Calculated properties

Formula	Symmetry	System	Theory	Remark	Result	experiment
monoclinic Sr4SiI4	C2/m, #12	-	HSE06, on r2SCAN+rVV10's cells	-	slope of the HSE06 band gap with pressure -172 meV per GPa; HSE06 gap's slope with the logarithm of the volume 3.02 eV	-
triclinic Co3(PO4)2(OH)2	P-1, #2	-	r2SCAN+U	-	energy of formation -1.76 eV/atom	-
trigonal CsKSnI6	P3, #143	-	r2SCAN+rVV10	-	density 4.45 g/cm³; energy above competing phases 51 meV/atom; cohesive energy 2.50 eV/atom	-
orthorhombic CoBeB	Cmcm, #63	-	r2SCAN	-	energy of formation -0.23 eV/atom	-
tetragonal FeZn	P4/mmm, #123	-	r2SCAN	-	density 8.05 g/cm³; energy above competing phases 10 meV/atom; cohesive energy 3.08 eV/atom; states at Fermi level 0.40 per eV per atom	-
tetragonal Ba5Te3F4	P4/mmm, #123	-	HSE06	-	calculated band gap 2.22 eV	-
Rb2NbVH6	P-3m1	-	r2SCAN+rVV10	-	density 3.19 g/cm³; energy above competing phases 89 meV/atom; cohesive energy 2.96 eV/atom	-
orthorhombic NbIrSi	Pnma, #62	-	PBE	-	energy of formation -0.86 eV/atom	-
tetragonal BaO	P4/nmm, #129	-	HSE06	-	calculated band gap 4.82 eV	BaO (rocksalt, Fm-3m): band gap = 4.0 eV
cubic Tl3(SeO4)F	P-43m, #215	-	HSE06	-	volume 21.3 Å³/atom	-
monoclinic Ni7Ti2O11	C2/m, #12	-	r2SCAN+U	the magnetic order is undecided	net moment 0.10 μB/atom	-
Gd2OsIn8	P4/mmm	-	r2SCAN	-	volume 23.8 Å³/atom	-
elpasolite-type Rb2NaAlF6	-	-	PBE	-	calculated least direct gap 6.78 eV	-
trigonal Ca2TiF6	P-3m1, #164	-	r2SCAN	-	volume 12.7 Å³/atom	-
orthorhombic BaAg2TiSe4	I222, #23	-	r2SCAN	-	energy of formation -1.14 eV/atom	-
BaMgZnAs2	Cmme	-	r2SCAN	-	net moment 0.00 μB/atom	-
LiBeAs	R3m	-	r2SCAN	-	calculated band gap 1.48 eV	-
orthorhombic La2PtH4O2	Cmce, #64	-	r2SCAN	-	density 7.53 g/cm³; cohesive energy 4.98 eV/atom	-
orthorhombic Cr3GeC	Cmcm, #63	-	PBE	-	largest atomic moment 1.09 μB; magnetisation 0.00 T; size of the spin polarisation at Fermi level 0.0 %	-
Cs2CoCrS4	C2	-	r2SCAN	-	volume 29.6 Å³/atom	-
rhombohedral ZnPtO3	R-3, #148	-	HSE06	-	net moment 0.00 μB/atom	-
orthorhombic RbPO3	Pnma, #62	-	r2SCAN	-	net moment 0.00 μB/atom	-
monoclinic V3TeCl4	Cm, #8	-	r2SCAN	-	net moment 0.00 μB/atom	-
monoclinic Th3C4N2	C2/m, #12	-	r2SCAN	-	net moment 0.00 μB/atom	-
orthorhombic Li2Tl	Cmcm, #63	compare: mixture	BEEF-vdW against the same mixture	-	energy in BEEF-vdW above the mixture of its competing phases -1 meV per atom	-
orthorhombic SrLa2H8	Immm, #71	-	HSE06	-	energy of formation -0.66 eV/atom	-
monoclinic Na2Fe(SO4)F2	C2/c, #15	-	r2SCAN	-	volume 12.1 Å³/atom	-
Ba2CrWO6	I4/mmm	-	r2SCAN+U+rVV10	-	density 7.85 g/cm³	-
cubic HfFeRu2	Fm-3m, #225	-	r2SCAN	-	density 12.04 g/cm³; energy above competing phases 83 meV/atom; cohesive energy 6.25 eV/atom; states at Fermi level 0.66 per eV per atom	-
triclinic TaTe2Br6	P-1, #2	-	HSE06	-	calculated least direct gap 1.35 eV	-
monoclinic HgNO3	C2/m, #12	-	r2SCAN+D4	-	calculated band gap 3.17 eV	-
trigonal Na2ThN2	P-3m1, #164	-	r2SCAN	-	volume 15.8 Å³/atom	-